NiBi2PtO6 in R3, neutral H interstitial, 30-atom cell, from the pure elements by HSE06 -> defect formation enthalpy ΔH$_{f}$ 0.6 eV
triclinic AuSe$_{6}$Br$_{2}$ in P$\bar{1}$, #2, neutral Se on the Br site (SeBr), 27-atom cell, μ$_{i}$ = μ$_{i}$(pure element) by r2SCAN (remark: doubtful: it includes the strain energy of another functional's geometry) -> defect formation enthalpy ΔH$_{f}$ 0.7 eV